* AgScTe₂ (P3m1, trigonal): r2SCAN+rVV10 net magnetic moment μ 0.00 μB per atom
* Na₂S₂O₆ (disodium dithionate) (Fdd2, orthorhombic): r2SCAN D_calc 2.00 g/cm^3, decomposition energy ΔEd (compound minus competing phases) 112 meV atom⁻¹, cohesive energy 4.14 eV atom⁻¹